* β-Si3N4 (P63/m), O-Mg pair (O(i)–Mg(Si)), charge -1, spin 1/2, about Cs symmetry, nucleus: N with 2 Si at 1.64 to 1.66 Å and 1 Mg at 1.92 Å, 2.75 Å from the atom with the most spin, mean of 2 alike: HSE principal ¹⁴N hyperfine value (smallest in size) -0.48 MHz, principal ¹⁴N hyperfine value (middle in size) -0.52 MHz, principal ¹⁴N hyperfine value (largest in size) 2.81 MHz, core-polarization part of the isotropic ¹⁴N hyperfine coupling -0.88 MHz
* h-BN (P63/mmc), Si-C pair (Si(B)–C(N)), at the measured lattice, charge +1, spin 1/2, about Cs symmetry, nucleus: N with 2 B at 1.44 to 1.45 Å and 1 Si at 1.67 Å, 2.76 Å from the atom with the most spin, mean of 2 alike: HSE principal ¹⁴N hyperfine value (smallest in size) 0.81 MHz, principal ¹⁴N hyperfine value (middle in size) 0.86 MHz, principal ¹⁴N hyperfine value (largest in size) 4.10 MHz, core-polarization part of the isotropic ¹⁴N hyperfine coupling -0.90 MHz
* hexagonal GaN, vacancy-Mn pair (V(Ga)–Mn(Ga)), charge 0, spin 5/2, about Cs symmetry, nucleus: N with 3 Ga at 1.92 to 1.93 Å, 3.86 Å from the atom with the most spin, mean of 2 alike: HSE (remark: may be spin-contaminated) principal ¹⁴N hyperfine value (smallest in size) -0.24 MHz, principal ¹⁴N hyperfine value (middle in size) -0.33 MHz, principal ¹⁴N hyperfine value (largest in size) 22.5 MHz, core-polarization part of the isotropic ¹⁴N hyperfine coupling -7.75 MHz
* w-AlN, vacancy-Ge pair (V(Al)–Ge(Al)), charge +1, spin 3/2, about Cs symmetry, nucleus: N with 1 Ge at 1.81 Å and 2 Al at 1.85 Å, 3.41 Å from the atom with the most spin: HSE principal ¹⁴N hyperfine value (smallest in size) 3.50 MHz, principal ¹⁴N hyperfine value (middle in size) 3.64 MHz, principal ¹⁴N hyperfine value (largest in size) 11.2 MHz, core-polarization part of the isotropic ¹⁴N hyperfine coupling -2.60 MHz